First-principles data

Compound  Space group  Theory  Elastic stiffness coefficient c$_{33}$ [GPa]  Elastic stiffness coefficient c$_{44}$ [GPa]  ν (Hill average)  Isotropic aggregate V$_P$ [km/s]  Transverse sound velocity v$_t$ of the polycrystalline aggregate [km/s]  Debye temperature from elastic constants [K]
Ba3Mg2Zn  P4/mmm  DFT (PBEsol)  27.99  19.30  0.251  2.982  1.719  171.5